Crystal & System & Theory & Remark & Result \\
\hline
wurtzite GaN alloyed with Ca and Ta at 25% and 12.5% of the cation sites, respectively & fully relaxed Ga$_{30}$Ca$_{12}$Ta$_6$N$_{48}$ supercell, one special quasi-random structure & HSE & not checked against measurements; functionals disagree widely & electromechanical coupling coefficient k_t² 0.0 % \\
amorphous SiO$_2$ with 4.1 Si-CH$_3$ groups/nm² & C atom (in a molecule with no bond to the surface; bonded to H and 2 C) of intact adsorbed hexafluoroacetylacetone (enol), surface coverage 0.69 nm⁻² & r²SCAN ΔSCF on r²SCAN+rVV10 geometries & not checked against measurements; one small patch, and a learned potential made the glass; at best metastable, as a reacted form is lower & ΔE$_B$(C 1s) relative to C bound to H and 2 C in gaseous H(hfac) -1.29 eV; initial-state part of the C 1s shift (relative to C bonded to H and 2 C in gaseous Hhfac) -0.40 eV; final-state (screening) part of the C 1s shift (relative to C bonded to H and 2 C in gaseous Hhfac) -0.89 eV \\
splitting of chemisorbed CH$_3$CH(CH$_3$)NCHCNC(CH$_3$)CH$_3$ into adsorbed CH$_3$CH(CH$_3$)NCHCNC(CH$_2$)CH$_3$ and a hydrogen adatom on Si-terminated NiSi$_2$(111) & - & harmonic transition-state theory on optB88-vdW//rev-vdW-DF2 & the same calculation in rev-vdW-DF2 missed its lab check on barriers & log10 of the forward rate coefficient in s⁻¹ at 200 °C 6.6; log10 of the forward rate coefficient in s⁻¹ at 300 °C 7.9; log10 of the forward rate coefficient in s⁻¹ at 400 °C 8.8; log10 of the reverse rate constant in s⁻¹ at 300 °C, per site at unit coverages 5.6 \\
free-standing (010) slab of nonpolar orthorhombic (Pbcn) Hf$_{0.5}$Zr$_{0.5}$O$_2$ with 6 cation layers & 4.9 x 5.7 x 5.2 Å reference cell for hkl, interleaved Hf and Zr planes, top and bottom surfaces each with 1 H$_2$O adsorbed per 26 Å² cell & LDA on r²SCAN+rVV10 geometries & the same calculation in r2SCAN+rVV10 missed its lab check; it may have no barrier to the lower form; only metastable & surface energy per unit area (mean of both faces, relative to the crystal and free H2O at 0 K) 0.53 J m-2; average adsorption energy E$_{ads}$ per H$_2$O molecule, referenced to the clean slab (negative if favourable) -1.608 eV \\